First-principles data

We ran CCSD(T)//ωB97X-D3(BJ) on the gas-phase dissociative electron attachment e⁻ + ScH(vinyl)2 → Sc(vinyl)2 + H⁻ (remark: not checked against measurements) and found that its thermodynamic threshold energy at 0 K is 2.58 eV. We ran ωB97M-V//ωB97X-D3(BJ) on the gas-phase dissociative electron attachment e⁻ + Zn(EtCp)2 → Zn(EtCp) + EtCp⁻ (remark: not checked against measurements) and found that its thermodynamic threshold energy at 0 K is 0.88 eV. We ran ωB97M-V//ωB97X-D3(BJ) on the gas-phase dissociative ionization e⁻ + MoCpCl(CO)3 → MoCp(CO)3⁺ + Cl + 2 e⁻ (remark: not checked against measurements) and found that its thermodynamic threshold energy at 0 K is 10.32 eV. We ran ωB97M-V//ωB97X-D3(BJ) on the gas-phase dissociative electron attachment e⁻ + SiMe3(OEt) → SiMe3⁻ + OEt (remark: not checked against measurements; a structure keeps a stray imaginary mode) and found that its thermodynamic threshold energy at 0 K is 4.13 eV. We ran PBE0-D3(BJ)//ωB97X-D3(BJ) on the gas-phase dissociative ionization e⁻ + Ge(CH2tBu)Cl3 → Ge(CH2tBu)Cl2 + Cl⁺ + 2 e⁻ (remark: not checked against measurements) and found that its thermodynamic threshold energy at 0 K is 16.88 eV. When the gas-phase dissociative electron attachment e⁻ + TiOCl2 → TiCl2 + O⁻ is calculated with B2GP-PLYP-D3(BJ)//ωB97X-D3(BJ) (remark: not checked against measurements), the thermodynamic threshold energy at 0 K is 5.46 eV. When the capture of a free electron by vapor-phase TiCl<sub>4</sub>(PH<sub>3</sub>) with dissociation to TiCl<sub>4</sub>⁻ + PH<sub>3</sub> is calculated with r2SCAN-D4//ωB97X-D3(BJ) (remark: not checked against measurements), the thermodynamic threshold energy at 0 K is -2.29 eV. When the gas-phase dissociative electron attachment e⁻ + PCl2(NEt2) → PCl(NEt2) + Cl⁻ is calculated with r2SCAN-D4//ωB97X-D3(BJ) (remark: not checked against measurements), the thermodynamic threshold energy at 0 K is -0.13 eV. We ran ωB97M-V//ωB97X-D3(BJ) on the gas-phase ion-pair dissociation e⁻ + GeHF<sub>2</sub>Cl → GeHF<sub>2</sub>⁺ + Cl⁻ + e⁻ (remark: not checked against measurements) and found that its thermodynamic threshold energy at 0 K is 9.46 eV. We ran CCSD(T)//ωB97X-D3(BJ) on the electron-induced loss of a singly charged fluorine cation from gas-phase TiF<sub>4</sub> leaving neutral TiF<sub>3</sub> and 2 free electrons (remark: not checked against measurements) and found that its thermodynamic threshold energy at 0 K is 23.09 eV. When the gas-phase ion-pair formation e⁻ + Mo(NtBu)2Br → Mo(NtBu)2⁺ + Br⁻ + e⁻ is calculated with B2GP-PLYP-D3(BJ)//ωB97X-D3(BJ) (remark: not checked against measurements; spin-contaminated), the thermodynamic threshold energy at 0 K is 7.49 eV. When the gas-phase ion-pair formation e⁻ + RuOCl → RuCl⁺ + O⁻ + e⁻ is calculated with r2SCAN-D4//ωB97X-D3(BJ) (remark: not checked against measurements; a ground state's spin is unsure), the thermodynamic threshold energy at 0 K is 11.76 eV. We ran CCSD(T)//ωB97X-D3(BJ) on the gas-phase dissociative ionization e⁻ + MoCl(OEt) → Mo(OEt)⁺ + Cl + 2 e⁻ (remark: not checked against measurements) and found that its thermodynamic threshold energy at 0 K is 11.33 eV. When the gas-phase dissociative ionization e⁻ + BH3(NCMe) → BH3⁺ + MeCN + 2 e⁻ (NCMe: acetonitrile) is calculated with r2SCAN-D4//ωB97X-D3(BJ) (remark: not checked against measurements), the thermodynamic threshold energy at 0 K is 12.75 eV. We ran ωB97M-V//ωB97X-D3(BJ) on the gas-phase dissociative electron attachment e⁻ + Zn(OH)(hfac) → Zn(hfac) + OH⁻ (hfac: hexafluoroacetylacetonato) (remark: not checked against measurements) and found that its thermodynamic threshold energy at 0 K is 2.40 eV. When the gas-phase dissociative ionization e⁻ + Sn(NHMe)4 → Sn(NHMe)3 + NHMe⁺ (rearranged) + 2 e⁻ is calculated with B2GP-PLYP-D3(BJ)//ωB97X-D3(BJ) (remark: not checked against measurements), the thermodynamic threshold energy at 0 K is 8.66 eV.